First-principles data

| Compound | System | Theory | Remark | Result |
|---|---|---|---|---|
| Ag–Ta pair (neutral atoms, isolated) | lowest state identified, negative values mean the tantalum end is negative | scalar-relativistic r2SCAN | - | μ(R = 0.4 Å) 0.01 D; μ(R = 0.45 Å) 0.65 D; μ(R = 0.5 Å) 1.52 D; μ(R = 0.6 Å) -0.07 D; μ(R = 0.7 Å) -0.88 D; μ(R = 0.8 Å) 3.50 D |
| gaseous Ti(CH3)CpCl2 | - | ωB97X-D3(BJ) | - | dipole moment 3.94 D |
| gaseous Mg(acac)2(NHMe2) | acac: acetylacetonato | PBE0-D3(BJ) | - | dipole moment 2.37 D; highest occupied molecular orbital eigenvalue, ε_HOMO -6.20 eV; calculated HOMO-LUMO energy gap 5.46 eV; vibrational zero-point energy 843.3 kJ/mol; S⦵(298 K) 670 J/(mol K); harmonic wavenumber of the strongest infrared band 1663 cm-1 |
| gaseous SeCl(NH2) | - | PBE0-D3(BJ) | - | dipole moment 2.15 D; highest occupied molecular orbital eigenvalue, ε_HOMO -6.73 eV; calculated HOMO-LUMO energy gap 4.92 eV; vibrational zero-point energy 73.3 kJ/mol; S⦵(298 K) 295 J/(mol K); harmonic wavenumber of the strongest infrared band 566 cm-1 |
| Ar–Rb pair (neutral atoms, isolated) | lowest state identified, negative values mean the rubidium end is negative | scalar-relativistic r2SCAN | - | μ(R = 0.5 Å) 0.46 D; μ(R = 0.6 Å) 1.04 D; μ(R = 0.7 Å) 0.76 D; μ(R = 0.8 Å) 0.60 D; μ(R = 0.9 Å) 0.44 D; μ(R = 1 Å) 0.41 D |
| O–Ru pair (neutral atoms, isolated) | lowest state identified, negative values mean the ruthenium end is negative | scalar-relativistic r2SCAN | - | μ(R = 0.45 Å) -1.18 D; μ(R = 0.5 Å) -2.43 D; μ(R = 0.6 Å) -2.17 D; μ(R = 0.7 Å) -4.54 D; μ(R = 0.8 Å) -4.90 D; μ(R = 0.9 Å) -4.67 D |
| gaseous Co(SiH3)(CO)2 | - | ωB97X-D3(BJ) | a ground state's spin is unsure | dipole moment 4.18 D |
| gaseous BiMe2I | - | PBE0-D3(BJ) | - | dipole moment 3.36 D; highest occupied molecular orbital eigenvalue, ε_HOMO -6.83 eV; calculated HOMO-LUMO energy gap 5.08 eV; vibrational zero-point energy 189.8 kJ/mol; S⦵(298 K) 390 J/(mol K); harmonic wavenumber of the strongest infrared band 482 cm-1 |